formula & space group & system & method & remark & result \\
\hline
Ga-I & - & -2% uniaxial strain along [010] & PET-OMat-S (machine-learned potential) & - & E_strained − E_unstrained 1.931 meV atom⁻¹; uniaxial normal stress (compression negative) -1.479 GPa \\
MoV3O8 & C2/m & -1.5% biaxial strain in the (001) plane & GGA-PBEsol & doubtful & E_strained − E_unstrained 3.508 meV atom⁻¹; average in-plane stress (σ_xx + σ_yy)/2 (tensile > 0) -3.100 GPa \\